crystal	space group	theory	result
Co5Cr2Ir	#38	r²SCAN	J_s 0.29 T; spin polarisation at the Fermi level -50 %
LiSrCrF6	P312	r²SCAN+U	J_s 0.29 T
K2MoCl2F4	C2/m	r²SCAN+U	J_s 0.10 T
F12Np2Rb5	#2	r²SCAN+U	J_s 0.21 T; spin polarisation at the Fermi level 100 %
Fe3Ti5	#123	r²SCAN	J_s 0.043 T; spin polarisation at the Fermi level -9 %
F6GdRb2	#189	r²SCAN	J_s 0.62 T; spin polarisation at the Fermi level -81 %
CrNi3	I4/mmm	r²SCAN	J_s 0.10 T; spin polarisation at the Fermi level -24 %
CrCuNiO4	#74	r²SCAN+U	J_s 0.50 T; spin polarisation at the Fermi level 100 %
AuMn3Pt4	#47	r²SCAN	J_s 0.44 T; spin polarisation at the Fermi level 27 %
VMo3Ga2C2	P3m1	r²SCAN	J_s 0.055 T; spin polarisation at the Fermi level 13 %
IrSi3Y4	#25	r²SCAN	J_s 0.028 T; spin polarisation at the Fermi level 6 %
Ba2Eu2O8PtZn	#62	r²SCAN	J_s 0.70 T
TlBe2MoF8	R-3	r²SCAN+U	J_s 0.21 T
Li2YbVF8	I-4	r²SCAN+U	J_s 0.092 T
Pd5Pu	#65	r²SCAN	J_s 0.50 T; spin polarisation at the Fermi level 67 %
CuNi15Ti4	#123	r²SCAN	J_s 0.089 T; spin polarisation at the Fermi level -52 %
Br6CeKTl2	#14	r²SCAN+U	J_s 0.031 T
Te6TiV2	#2	r²SCAN+rVV10	J_s 0.14 T; spin polarisation at the Fermi level 46 %
Cl6Eu5O4Si	#15	r²SCAN	J_s 1.22 T
AuEuGdTe3	#11	r²SCAN+rVV10	J_s 0.90 T; spin polarisation at the Fermi level 91 %
Co3Ni7	#38	r²SCAN	J_s 1.19 T; spin polarisation at the Fermi level -69 %
TiNi6Al6	Immm	r²SCAN	J_s 0.11 T; spin polarisation at the Fermi level 25 %
Sb3Y5	#62	r²SCAN+rVV10	J_s 0.037 T; spin polarisation at the Fermi level 3 %
Co8GeSc3	#160	r²SCAN	J_s 0.80 T; spin polarisation at the Fermi level -77 %
Co4Mg9Sc11	#65	r²SCAN	J_s 0.003 T; spin polarisation at the Fermi level 13 %
CoRe2O8·4H2O	#2	r²SCAN+U+rVV10	J_s 0.14 T
BaNiSr4	#15	r²SCAN	J_s 0.007 T; spin polarisation at the Fermi level -17 %
Ba28In11	#44	r²SCAN	J_s 0.008 T; spin polarisation at the Fermi level 70 %
CdK2O12Pu3	#2	r²SCAN+U	J_s 0.077 T
CuLa2O6Rh	#2	r²SCAN+U	J_s 0.19 T; spin polarisation at the Fermi level -100 %
trigonal weberite CrF7MnNa2	-	r²SCAN+U	J_s 0.16 T
Ca2NiIr3Sn4	P-4m2	r²SCAN	J_s 0.026 T; spin polarisation at the Fermi level -1 %